Simulation summary

1. α-SiO2 (quartz) (10-10) with 7.6 vicinal Si–OH per nm², etch step (*O)3Si(OH) + H2O(g) + H2O(g) → (*O)2Si(OH)2 + *OH + H2O(g) (H2O breaking the Si-O back bond, with a second H2O as the proton's relay), 1.31 nm² supercell: r2SCAN+rVV10 (remark: not checked against measurements) co-adsorption energy of the two reactant molecules (negative if bound) -1.33 eV, ΣE(isolated products) − ΣE(isolated reactants) 1.67 eV, net energy change from separated reactants to separated products at the best site located -0.13 eV, reaction energy from separated reactants to adsorbed products 0.86 eV
2. amorphous Si2N2O with 1.7 NH2, 3.4 OH and 3.4 NH per nm², etch step (*NH)2(*O)Si(OH) + HF(g) + HF(g) → (*NH)2SiF(OH) + *OH + HF(g) (HF breaking the Si-O back bond, with a second HF as the proton's relay), at the Si that starts bonded to O at 1.62, O at 1.66, N at 1.70 and N at 1.73 Å, whose 1.66 Å bond breaks, 1.18 nm² cell: r2SCAN+rVV10 (remark: not checked against measurements; one patch of a glass that a learned potential made; one site of one small amorphous model; the surface is metastable, as it has a lower form) co-adsorption energy of the two reactant molecules (negative if bound) -1.74 eV, net energy change from separated reactants to separated products at the best site located -0.92 eV
3. amorphous HfO2 surface with 6.7 OH nm⁻², etch step *Hf + *OH + HF(g) + HF(g) → *Hf-F + HF(g) + H2O(g) (HF turning OH into H2O, with a second HF as the proton's relay), surface unit cell of 1.19 nm²: ωB97M-V//r2SCAN+rVV10 (remark: not checked against measurements; one patch of a glass that a learned potential made) co-adsorption energy of both molecules before reaction (negative if bound) -1.32 eV, energy change of reaction, separated reactants to products after desorption 0.63 eV, minimum ΔE_rxn over the sites sampled (separated reactants → separated products) -0.73 eV, reaction energy from the separated reactants to the adsorbed products, before desorption -1.33 eV
4. amorphous Si3N4 with 4.3 NH2 and 4.3 NH per nm², etch step (*N)Si(OH)3 + H2O(g) + H2O(g) → *NH + H2O(g) + Si(OH)4(g) (H2O breaking the last Si-N back bond, with a second H2O as the proton's relay; once the site has reacted with 2 H2O), at the Si that starts bonded to O at 1.62, O at 1.64, O at 1.64 and N at 1.75 Å, whose 1.75 Å bond breaks, 1.16 nm² cell: RPBE//r2SCAN+rVV10 (remark: not checked against measurements; one patch of a glass that a learned potential made; one site of one small amorphous model; the surface is metastable, as it has a lower form) co-adsorption energy of the two reactant molecules (negative if bound) -0.45 eV